When the reaction C2H2N3* + H2 → triazole + H* at a full inhibitor layer of 1,2,4-triazole (bound by triazole + NH2* → C2H2N3* + NH3; 3.4 per nm²) on amorphous Si3N4 with 4.3 NH2 and 4.3 NH per 100 Å² of surface (lateral cell area: 1.16 nm²) is calculated with ωB97M-V//r²SCAN+rVV10 (remark: r2SCAN+rVV10 missed its lab check on layers' densities and losses; its edge-sharing tetrahedra may be unusually reactive; one patch of a glass that a learned potential made; the slab has a lower form), the activation energy from the adsorbed state is 3.35 eV, the ETS − E(separated reactants) is 3.21 eV and the overall energy change of reaction from isolated reactants to isolated products is 0.93 eV.
We ran r²SCAN+rVV10 on the etch step (*Si)GeF3 + HCl(g) → *SiH + GeClF3(g) (HCl breaking the last Ge-Si back bond) on Si(111) with a single hydrogen atom chemisorbed on each first-layer silicon atom (periodic slab with a lateral area of 1.15 nm²) (remark: this method missed its lab check on barriers; a lower path may exist) and found that its activation barrier relative to the adsorbed reactants is 1.92 eV, its relative TS energy (separated reactants = 0) is 1.66 eV and its reverse activation barrier with respect to the adsorbed final state is 1.68 eV.
We ran r²SCAN+rVV10 on the etch step (*O)Si(OH)3 + H2O(g) → *OH + Si(OH)4(g) (H2O breaking the last Si-O back bond; once the site has reacted with 1 H2O) on α-quartz SiO2(0001) surface with 9.7 geminal OH groups per nm² (periodic slab with a lateral area of 1.44 nm²) (remark: this method missed its lab check on barriers; a higher saddle may lie on the way) and found that its activation barrier relative to the adsorbed reactants is 1.43 eV, its relative TS energy (separated reactants = 0) is 0.75 eV and its reverse activation barrier with respect to the adsorbed final state is 1.10 eV.
When the reaction AsH3(g) → AsH2* + H* (dissociative adsorption) at neighbouring atoms of two dimers in one row (bare Ge and bare Ge) on clean Ge(001)-2×1 (2.56 nm² cell) is calculated with r²SCAN+rVV10 (remark: this method missed its lab check on barriers), the activation barrier relative to the adsorbed state is 0.42 eV, the saddle-point energy relative to the separated reactants is -0.40 eV and the reverse barrier is 1.14 eV.
We ran RPBE//r²SCAN+rVV10 on the ligand transfer F* + HI → I* + HF, which hands I to a top In atom (originally bonded to 3 O and 3 F) on fluorine-terminated bixbyite-type In2O3(111) with a F surface density of 3.4 nm⁻² (lateral cell area of 1.78 nm²) (remark: r2SCAN+rVV10 missed its lab check on barriers) and found that its activation barrier relative to the adsorbed state is 0.68 eV, its transition-state energy vs. reactants at infinite separation is 0.83 eV, its reverse barrier height referenced to the adsorbed products is 1.67 eV and its maximum energy climb along the path through desorption, from any state to a later one is 0.83 eV.
When the reaction HfCp2Me2 → Hf(C5H5)Me2* + C5H5* (HfCp2Me2 = bis(cyclopentadienyl)dimethylhafnium) on pristine C54-TiSi2(001) (lateral cell area: 1.57 nm²) is calculated with optB88-vdW//r²SCAN+rVV10 (remark: r2SCAN+rVV10 missed its lab check on barriers; a lower, reacted state exists; other bonds change too; the saddle may be that of another motion; the slab has a lower form), the activation energy from the adsorbed state is 0.34 eV.
We ran ωB97M-V//r²SCAN+rVV10 on the etch step *Hf + *OH + HCl(g) → *Hf-Cl + H2O(g) (HCl turning OH into H2O; once the site has reacted with 1 HCl) on bare amorphous HfO2 (1.19 nm² cell) (remark: not checked against measurements; a barrierless path may exist; one patch of a glass that a learned potential made) and found that its activation barrier relative to the adsorbed state is 0.65 eV, its transition-state energy vs. reactants at infinite separation is 0.15 eV, its reverse barrier height referenced to the adsorbed products is 0.25 eV and its maximum energy climb along the path through desorption, from any state to a later one is 0.66 eV.
We ran rev-vdW-DF2//r²SCAN+rVV10 on the reaction H2 → H* + H* (on the surface's metal atoms) on bare tetragonal W2N(001), of the β-Mo2N type (1.46 nm² cell) (remark: r2SCAN+rVV10 missed its lab check on barriers; its electronic state is in doubt; the adsorbed molecule has a nearly broken bond; the slab has a lower form) and found that its activation energy from the adsorbed state is 0.07 eV.
When the reaction Hf(NMe2)4 → C8H23HfN4* + H* (by C-H scission, on the surface's metal atoms; Hf(NMe2)4 = tetrakis(dimethylamido)hafnium) at a full inhibitor layer of butanethiol (bound by BuSH → C4H9S* + ½ H2; 5.6 per nm²), less one molecule per cell, on clean TiN(100) surface (lateral cell area: 1.78 nm²) is calculated with optB88-vdW//r²SCAN+rVV10 (remark: not checked against measurements; from a constrained structure, not a true saddle; its electronic state is in doubt; the reference layer relaxed to a lower form), the activation energy from the adsorbed state is 3.46 eV.
When the reaction NH2* → NH* + H* (decomposition of an adsorbed fragment; the group's H moves to a surface C atom that is bonded to its site) at two bonded surface atoms (Si-NH2 and bare C) on 4H-polytype SiC(11-20) otherwise covered by H (1.07 nm² slab cell) is calculated with r²SCAN+rVV10 (remark: this method missed its lab check on barriers), the activation energy Ea is 2.23 eV and the reverse barrier is 1.82 eV.
We ran r²SCAN on r²SCAN+rVV10 geometries on the reaction B-O + NH3 → B-NH2 + H-O of one molecule with one B-O bond in BSG dielectric containing four boron atoms per 15 silicon atoms (represented by Si30B8O72) (arithmetic mean across 3 typical bonds) (remark: barely checked against measurements; the glass is a bond-switching model; probably about 0.2 eV too low, to judge by coupled cluster on molecules; at some sites it includes the molecule's move from another atom, where it may react more easily) and found that its activation energy relative to the molecule's lowest-energy state next to the bond is 1.69 eV.
When the reaction SiHCl3(g) → SiHCl2* + Cl* (dissociative adsorption; SiHCl2 goes to the P atom and Cl to the Si atom) at the two atoms of one dimer (bare Si and bare P) on otherwise H-passivated Si(001)-2×1 surface (2.36 nm² slab cell) is calculated with r²SCAN+rVV10 (remark: this method missed its lab check on barriers; the saddle covers only part of the step), the activation barrier relative to the adsorbed state is 0.60 eV, the saddle-point energy relative to the separated reactants is 0.24 eV, the reverse barrier is 0.95 eV and the overall energy barrier (largest rise from any state to a later one) is 0.60 eV.